Calculations on inward Si diffusion at Rh(111) (1.8 Si atoms/nm², from its most stable site on the surface to that 2.15 to 4.3 Å deep) with rev-vdW-DF2 + harmonic transition-state theory (remark: not checked against measurements; the saddle leads to a state with a displaced host atom) yield a log10 of the rate constant in s⁻¹ (200 °C) of -22.3, a log10 of the rate constant in s⁻¹ (300 °C) of -16.2 and a log10 of the rate constant in s⁻¹ (400 °C) of -11.9.
Calculations on outward diffusion of B at the stepped Ru(10-15) surface (1.0 B atoms/nm², from its most stable site up to 2.15 Å deep to that on the surface) with rev-vdW-DF2 + harmonic transition-state theory (remark: not checked against measurements; the highest saddle may be that of a move along the surface; the saddle leads to a state with a displaced host atom) yield a log10 of the rate constant in s⁻¹ (200 °C) of 4.4, a log10 of the rate constant in s⁻¹ (300 °C) of 6.0 and a log10 of the rate constant in s⁻¹ (400 °C) of 7.0.